Calculations on CoZn (space group Pmma, #51) with DFT-PBEsol yield a net moment of 0.00 μB per atom.
With r2SCAN+rVV10, we obtain for Na₇Mg₈CdOF₂₃ (space group Pm, #6) an energy of formation of -3.46 eV per atom.
With DFT-r2SCAN, we obtain for the (110) facet of CaAl₂S₄ (space group Fddd, #70) a surface energy of 0.47 J/m².
Calculations on ZnAs₂O₄ (space group P4₂/mbc, #135) with DFT-HSE06 yield a calculated least direct gap of 4.26 eV and a calculated band gap with spin-orbit coupling of 4.19 eV.